Simulation summary

With r2SCAN+rVV10 with dielectric-dependent hybrid r2SCAN band edges, we obtain for cubic GaP(110) grown on cubic ZnS(110) (remark: this method missed its lab check) a conduction band lineup (film measured from the substrate) of -0.30 eV. With r2SCAN+rVV10, we obtain for a MoxW1−xSe2 (x = 0.75)/HfSeS heterobilayer an adhesion energy of 15.50 meV Å⁻², a separation between the two sheets of 3.427 Å and an interfacial dipole of -0.037 eV. Calculations on Pt3Zn on Ge(001) with r2SCAN meta-GGA yield an energy per unit interface area of -0.30 J/m². With r2SCAN meta-GGA, we obtain for crystalline MoNb deposited on a-HfO2, with 4.5 O/nm² at the interface (remark: a learned potential made the glass; this method failed its lab check) an effective metal work function of 4.093 eV. Calculations on cubic Cu3TaSe4(110) grown on trigonal Rb2PtC2(10-10) with r2SCAN+rVV10 with HSE06 band edges yield a valence band lineup (film measured from the substrate) of -1.47 eV and a conduction band lineup (film measured from the substrate) of -0.56 eV. With r2SCAN+rVV10, we obtain for tetragonal CuInS2(101) grown on tetragonal ZnGeP2(101), fit 2 (remark: this method missed its lab check) a valence band lineup (film measured from the substrate) of -0.07 eV and a conduction band lineup (film measured from the substrate) of -1.12 eV. Calculations on C2/m Ni3Sn4(001) on I-42d CuInSe2(110) with r2SCAN+rVV10 (remark: this method failed a lab check: work of separation) yield a work of separation of 0.96 J/m². With r2SCAN+rVV10, we obtain for P-3m1 ZrS2(0001) on C2/c ZnSiO3(110) a work of separation of 0.48 J/m², a shortest interatomic distance across the interface of 2.10 Å and an interfacial dipole of -0.20 eV. With r2SCAN meta-GGA, we obtain for HfSi on an α-Ga2O3(11-20) substrate an energy per unit interface area of -3.14 J/m². With r2SCAN meta-GGA, we obtain for Mo3Si on Ge(001) an energy per unit interface area of 1.31 J/m². Calculations on TaB2 on H-terminated diamond(111) with r2SCAN with HSE06 band edges (remark: this method failed its lab check) yield an electron Schottky barrier of 4.83 eV and a hole Schottky barrier of 0.47 eV. With r2SCAN+rVV10, we obtain for W(111) [Im-3m]/rhombohedral Sb(0001) a work of separation of 2.76 J/m², a shortest interatomic distance across the interface of 2.75 Å and a work function difference (film minus the substrate) of 0.05 eV. Calculations on LaSe on a β-Ga2O3(100) substrate with r2SCAN with HSE06 band edges (remark: this method failed its lab check) yield an electron Schottky barrier of 0.55 eV and a hole Schottky barrier of 3.63 eV. With r2SCAN+rVV10, we obtain for the monolayer h-BN/Pt3Sn(111) interface a work of separation without relaxation of 0.400 J/m², a sheet-to-surface distance of 3.472 Å, a work function Φ of the contact of 5.244 eV and a vacuum level shift on adding the 2D layer of -0.601 eV. With r2SCAN+rVV10, we obtain for 4H SiC(10-10) on Cmcm CaSO4(001) a work of separation of 0.90 J/m², a shortest interatomic distance across the interface of 1.83 Å and an interfacial dipole of 1.26 eV. Calculations on monolayer GeSe on W(111) with r2SCAN+rVV10 with HSE06 band edges (remark: the sheet didn't stay whole; this method failed a lab check: a barrier's change between two contacts, against spectra) yield an electron Schottky barrier of 1.124 eV and a hole Schottky barrier of 0.747 eV.